Calculated properties

H<sub>2</sub>O (P4<sub>2</sub>nm); rev-vdW-DF2; E − E(I41/amd): 4.27 meV atom⁻¹
NaLaS<sub>2</sub> (I4<sub>1</sub>/amd), started as Fdd2; PBE (remark: doubtful: it includes the strain energy of another functional's geometry); E − E(I41/amd): 0.04 meV atom⁻¹
spinel MgLu<sub>2</sub>S<sub>4</sub>, started as Fd-3m; PBE+D3 (remark: doubtful: it includes the strain energy of another functional's geometry); E − E(I41/amd): -0.120 meV atom⁻¹
ThSi<sub>2</sub> (Fm-3m); LDA (VWN) (remark: doubtful: it includes the strain energy of another functional's geometry); E − E(I41/amd): 879.3 meV atom⁻¹